Q: What does r2SCAN give for an Ag_Zn center (site 1 of 3) in Mg2Zn5O7 in C2/m, no. 12 (substitution level 1/15)?
A: The calculated max. energy gap near EF is 1.077 eV and the calculated E_gap (HOMO-LUMO) is 0.475 eV.

Task: estimate the PBE0-1/3 result for NaGdSe2 in R-3m, no. 166.
Answer: calculated max. energy gap near EF 3.505 eV, calculated E_gap (HOMO-LUMO) 3.505 eV and maximum spin magnetic moment on a single atom 7.039 Bohr magnetons

Task: estimate the LAK result for Sn substituting for P in Ag3PSe4 in P-43n (1 in 4).
Answer: calculated max. energy gap near EF 0.691 eV and calculated E_gap (HOMO-LUMO) 0.000 eV

Q: What does HISS give for a V_Se^0 center (4-fold site) in K3BiAs6Se12 in P-3, no. 147 (44-site supercell)?
A: The calculated max. energy gap near EF is 2.076 eV and the calculated E_gap (HOMO-LUMO) is 2.076 eV.